{"formula": "glassy InGaZnO4", "case": "O atom (neighbours Zn at 1.91 Å (which has 4 O), Zn at 2.01 Å (5 O), In at 2.18 Å (5 O), In at 2.32 Å (6 O); 1.87 Å from the defect) at an O vacancy holding one H (charge +1; as H on metal; the missing O was bonded to 1 In, 1 Ga and 1 Zn; nearest metals In at 1.9 Å, Ga at 2.3 Å, Zn at 2.4 Å, In at 2.8 Å and In at 3.4 Å)", "xc": "LAK on r2SCAN geometries", "remark": "such values missed their lab check; a learned potential made the glass", "¹⁷O NMR quadrupolar coupling parameter C_Q [MHz]": 2.14, "quadrupolar asymmetry parameter η_Q": 0.39}